Computed values

W2C [I4/mcm] by rev-vdW-DF2 -> density of states within about 0.4 eV of the Fermi level 0.517 states/eV per atom
VIr [C2/m] by r2SCAN+rVV10 -> density of states within about 0.4 eV of the Fermi level 1.012 states/eV per atom
Y6P3TeS2 [C2/m], +2.25% shear strain between [100] and [010] by GGA-PBEsol -> density of states within about 0.4 eV of the Fermi level 0.331 states/eV per atom, energy relative to the unstrained cell 2.130 meV/atom, shear stress 1.339 GPa
Ge2Sn3Si2C [Amm2] by r²SCAN -> density of states within about 0.4 eV of the Fermi level 0.237 states/eV per atom, highest zone-centre vibration of the computed cell 499.7 cm⁻¹
LaFeSi3 [Fmm2] by GGA-PBEsol (remark: doubtful) -> density of states within about 0.4 eV of the Fermi level 0.460 states/eV per atom
NbMo7C4 [P3m1] by r2SCAN+D3(BJ)-ATM -> density of states within about 0.4 eV of the Fermi level 0.431 states/eV per atom, energy of mixing from Mo2C and Nb2C in the P-3m1 structure -18.23 meV/atom
Ca4Cd [P-1] by optB88-vdW -> density of states within about 0.4 eV of the Fermi level 1.021 states/eV per atom
NbAgNi4 [F-43m] by LDA -> density of states within about 0.4 eV of the Fermi level 0.714 states/eV per atom
ZrTi2SSe5 [Cm] by rVV10 -> density of states within about 0.4 eV of the Fermi level 0.344 states/eV per atom, highest zone-centre vibration of the computed cell 301.7 cm⁻¹
Mg3Y6CuNi2 [Cmmm] by GGA-PBEsol -> density of states within about 0.4 eV of the Fermi level 0.803 states/eV per atom, highest zone-centre vibration of the computed cell 217.2 cm⁻¹, energy of mixing from MgY2Cu and MgY2Ni in the P4/mmm structure -3.403 meV/atom
Sr2Au2PSb [Amm2] by HSE06 -> density of states within about 0.4 eV of the Fermi level 0.103 states/eV per atom
Zn2Si [Fm-3m] by r2SCAN+D4 (remark: doubtful) -> density of states within about 0.4 eV of the Fermi level 0.222 states/eV per atom
alpha′-CoFe by LDA -> density of states within about 0.4 eV of the Fermi level 0.833 states/eV per atom, spin polarisation near the Fermi level -65.19 %, largest spin moment on one atom 2.898 μB; vs experiment: ordered moment = 3.05 μB (ordered CsCl type, for Fe, approximate)
MnCo5Pt2 [I4/mmm] by GGA-PBEsol -> density of states within about 0.4 eV of the Fermi level 1.275 states/eV per atom, spin polarisation near the Fermi level -24.94 %, shear modulus (Hill average) 112.4 GPa, Young's modulus (Hill average) 287.0 GPa, highest zone-centre vibration of the computed cell 280.2 cm⁻¹, largest spin moment on one atom 2.793 μB
Hf3Sc5In [Imm2] by HSE06 -> density of states within about 0.4 eV of the Fermi level 1.047 states/eV per atom, energy of mixing from Sc8In and Hf8In in the I4/mmm structure 57.79 meV/atom
α-Zr [P63/mmc] by r²SCAN -> density of states within about 0.4 eV of the Fermi level 1.024 states/eV per atom, Drude plasma energy (mean over directions) 4.058 eV, Drude plasma energy (in the basal plane) 3.939 eV, Drude plasma energy (along c) 4.285 eV, resistivity times mean free path, ρλ (mean over directions) 14.60 10⁻¹⁶ Ω m², resistivity times mean free path, ρλ (in the basal plane) 16.56 10⁻¹⁶ Ω m²
B1-MoN by vdW-DF-cx -> density of states within about 0.4 eV of the Fermi level 0.827 states/eV per atom, highest zone-centre vibration of the computed cell 409.7 cm⁻¹
AlB2-type ScB2 [P6/mmm] by r²SCAN -> density of states within about 0.4 eV of the Fermi level 0.270 states/eV per atom
MnCoNi10 [C2/m] by PBEsol+SOC -> density of states within about 0.4 eV of the Fermi level 1.297 states/eV per atom, largest spin moment on one atom 3.152 μB, largest orbital moment on one atom, in size 0.081 μB
Ta2Mo4C3N3 [P3m1] by rMS-RPBEl -> density of states within about 0.4 eV of the Fermi level 0.386 states/eV per atom
TiAgZnIn [Cmm2] by GGA-PBEsol -> density of states within about 0.4 eV of the Fermi level 0.582 states/eV per atom
ScAgGa [Amm2] by GGA-PBEsol -> density of states within about 0.4 eV of the Fermi level 0.649 states/eV per atom
RhPt2Cd [C2/m] by vdW-DF2 -> density of states within about 0.4 eV of the Fermi level 1.034 states/eV per atom
Re4CoNiSn6 [Immm] by optPBE-vdW -> density of states within about 0.4 eV of the Fermi level 0.714 states/eV per atom